H-passivated Si(100)-2×1 surface (one H per dimer atom) relative to amorphous SiO$_2$ with 4.1 OH groups per nm², initial uptake of MoOF4 with no inhibitor, gas-phase precursor at a pressure of 10 Pa by transition-state theory on r²SCAN+rVV10 (no better than guessing on published processes) (remark: this method missed its lab check on sticking probabilities; first steps on ideal surfaces, not a film's selectivity; one patch of a glass that a learned potential made; the limits are for a further step that takes 1 s or no time; the slab has a lower form; this approach missed its lab check on selectivity; uptake on H-terminated Si is rough) → lower bound on log10 of the uptake rate on hydrogen-terminated silicon relative to SiO$_2$ at 250 °C -12.0, lower bound on log10 of the uptake rate on hydrogen-terminated silicon relative to SiO$_2$ at 400 °C -9.5, lower bound on log10 of the uptake rate on hydrogen-terminated silicon relative to SiO$_2$ at 550 °C -9.0, log10 uptake rate ratio (H-terminated Si/SiO$_2$, 250 °C, upper bound) -8.4, log10 uptake rate ratio (H-terminated Si/SiO$_2$, 400 °C, upper bound) -6.8, log10 uptake rate ratio (H-terminated Si/SiO$_2$, 550 °C, upper bound) -5.4